First-principles data

Compound  Space group  Case  Functional  Remark  Result
orthorhombic PtPb4  #68  -  PBE  doubtful  density of states within about 0.4 eV of the Fermi level 0.495 states/eV per atom
GeIn2Te4  -  sheet  LDA  -  density of states within about 0.4 eV of the Fermi level 0.314 states/eV per atom
ZrOs2  P63/mmc  Sc substituting for Zr, 1 in 12  rev-vdW-DF2  -  density of states within about 0.4 eV of the Fermi level 0.903 states/eV per atom
rhombohedral AlBSb2  #160  neutral aluminum vacancy, 28 atoms per supercell  PBEsol  -  density of states within about 0.4 eV of the Fermi level 0.196 states/eV per atom
trigonal SnSi3CGe3  #156  neutral germanium-on-tin antisite, 32 atoms per supercell  r2SCAN  -  density of states within about 0.4 eV of the Fermi level 0.063 states/eV per atom
rhombohedral Mn3Fe4  #166  cobalt-on-iron substitution (next to 1 Fe and 7 Mn), dopant: Co, 25%  SCAN  -  density of states within about 0.4 eV of the Fermi level 0.907 states/eV per atom; spin polarisation near the Fermi level 39.66 %; net spin moment of the cell 13.36 μB; largest spin moment on one atom 2.397 μB
PdSb2  Pa-3  -  PBE  -  density of states within about 0.4 eV of the Fermi level 0.374 states/eV per atom
orthorhombic Mn2CoNiP2  #31  -  PBEsol  -  density of states within about 0.4 eV of the Fermi level 0.610 states/eV per atom; spin polarisation near the Fermi level -46.32 %; largest spin moment on one atom 2.456 μB